Within DFT-r2SCAN, MgZr2C in R-3m is found to have a ρλ along the worst axis of 40.5 ×10⁻¹⁶ Ω m².

Within r2SCAN+rVV10, C7H13BF3N in P21/m is found to have an effective mass of electrons of 0.89 m0.